{"compound": "Au₅Zn₂", "space_group": "C2/c, monoclinic", "system": "(110) surface plane, slab thickness = 9.1 Å", "method": "r2SCAN", "specific surface energy [J m⁻²]": 0.89}
{"compound": "SbSeCl", "space_group": "C2/m, monoclinic", "system": "freestanding sheet, 1L", "method": "r2SCAN+D3(BJ)", "computed E_g (direct) [eV]": 1.697}
{"compound": "ScHf₂Si₂", "space_group": "P4/mbm, tetragonal", "method": "PBEsol", "bulk modulus B_0 [GPa]": 133}
{"compound": "Sr₃RhC₃P₂N", "space_group": "Pm, monoclinic", "method": "PET-OMat-S (machine-learned potential)", "mean atomic volume [Å3/atom]": 21.9}
{"compound": "Cu₂ZnSiSSe₃", "space_group": "Cm, monoclinic", "system": "(010) surface plane, slab thickness = 15.4 Å", "method": "HSEsol", "electron affinity [eV]": 4.01}
{"compound": "Zr₂IrZn", "space_group": "P2₁/m, monoclinic", "system": "(010) surface plane, slab thickness = 6.5 Å", "method": "PBEsol", "specific surface energy [J m⁻²]": 1.96}
{"compound": "LaYZn₂In₂", "space_group": "P3̄m1, trigonal", "system": "(112̄0) surface plane, slab thickness = 9.3 Å", "method": "vdW-DF3-opt2", "vacuum work function [eV]": 3.88}
{"compound": "WRuB₄", "space_group": "P6̄m2, hexagonal", "system": "hafnium-for-tungsten substitution (Hf(W)), substituted fraction x = 1/4", "method": "WC", "remark": "doubtful: it includes the strain energy of another functional's geometry", "ΔE_sub [eV]": 1.10}